SnY2La in Cmcm, orthorhombic; r²SCAN; mean Bader charge on lanthanum atoms: 1.26 e; mean Bader charge on tin atoms: -2.26 e